Simulation summary

Crystal	Symmetry	Case	Method	Remark	Result
NbWMo6	P4/mmm	neutral Nb vacancy, 32-atom cell, from the pure elements	PBEsol	-	formation energy 3.8 eV
ZrSnGeSiO8	P1	-	MACE-MPA-0 (machine-learned potential)	doubtful: the cell and its end members may not have kept one structure	energy of mixing from Sn2GeSiO8 and Zr2GeSiO8 in the C2 structure 9.904 meV/atom
Pt2Si3	P63/mmc	-	LDA	-	density of states within about 0.2 eV of the Fermi level 0.298 states/eV per atom
Co6Cu(001)	C2/m	thickness t = 22.0 Å	PBEsol	-	density of states within about 0.2 eV of the Fermi level 1.029 states/eV per atom; spin polarisation near the Fermi level -69.67 %; largest spin moment on one atom 1.842 μB
Hf3Co2Cu3	P31m	Ir_Co, 1 of 6 replaced	optB88-vdW	doubtful: it includes the strain energy of another functional's geometry	substitution energy -0.6 eV
Pt2CuIn4(11-20)	R-3m	thickness t = 8.6 Å	LDA	-	density of states within about 0.2 eV of the Fermi level 0.431 states/eV per atom
Ta4CoAl	P4/mcc	Co_Al^0, simulation box of 24 atoms	r2SCAN+rVV10	-	density of states within about 0.4 eV of the Fermi level 0.853 states/eV per atom
TaNiCu	P-6m2	-	WC	doubtful: it includes the strain energy of another functional's geometry	formation energy -0.1 eV per atom
CdHgTe2	-	(001)-oriented film, around 12 Å in thickness, indices relative to the ordered structure's axes, outermost Te exchanged for S	TASK	-	electron affinity 3.8 eV
SrCa2Ga2(100)	I4/mmm	thickness t = 7.3 Å	vdW-DF	-	work function 1.8 eV
YScCu2O2TeSe	Imm2	-	SevenNet-0 (machine-learned potential)	-	formation energy -1.8 eV per atom
Ti2NbGe2	P4/mbm	Vac_Ti^0, 40-atom cell, chemical potentials of the pure elements	r2SCAN	-	formation energy 3.2 eV
ScZr4Co5(101)	P4/mmm	thickness t = 9.2 Å	PBEsol	-	work function 3.8 eV
CaLa5(110)	P4/mmm	thickness t = 10.3 Å	HSE06	-	density of states within about 0.2 eV of the Fermi level 1.271 states/eV per atom
layered hexagonal MgMoN2	-	-	r2SCAN+SOC	-	calculated widest gap near the Fermi level 0.818 eV; calculated gap between filled and empty levels 0.818 eV
α-tungsten diphosphide	-	P_i^0, simulation box of 36 atoms	r2SCAN	-	largest shift of a host atom 0.924 Å
TaW4	I4/m	-	LDA	doubtful: it includes the strain energy of another functional's geometry	formation energy -0.1 eV per atom
Mn3Co3Si2(11-20)	R3m	thickness t = 3.9 Å	HSE06	-	calculated band gap 0.0 eV
TiAuAlGa	Pmmm	-	vdW-DF-cx	-	density of states within about 0.4 eV of the Fermi level 0.495 states/eV per atom
Pt3Cu4	C2/m	(100) surface, 15.6 Å film	r2SCAN	-	density of states within about 0.2 eV of the Fermi level 0.591 states/eV per atom
CdAlAsSe	R3m	Hg_Al, 1 of 7 replaced	LAK	doubtful: it includes the strain energy of another functional's geometry	substitution energy 2.8 eV
FeCo4(110)	I4/m	thickness t = 13.2 Å	WC	doubtful: it includes the strain energy of another functional's geometry	surface energy 3.1 J/m²
Hg2Zn3S3Se2	R3m	Se_S^0 (site 1 of 3), simulation box of 40 atoms	r2SCAN	-	mean outward shift of the defect site's first shell of neighbours 0.083 Å; largest shift of a host atom 0.154 Å
Cu2HgGeSe2Te2	C2	Cl_Te, 1 of 8 replaced	MACE-MPA-0 (machine-learned potential)	-	substitution energy -0.4 eV